Simulation summary

Q: What does MACE-MPA-0 (machine-learned potential) give for Mo_Cr in tetragonal CrW4Ta3 (No. 123) (site fraction 1/4)?
A: The substitution energy is -0.40 eV.